Simulation summary

Q: What does ωB97X-D3(BJ) give for gaseous ZnFBr⁻ (doublet, anion of: bromofluorozinc)?
A: The Zn-F distance is 1.870 Å, the Zn-Br distance is 2.444 Å and the Br-Zn-F angle is 118 degrees.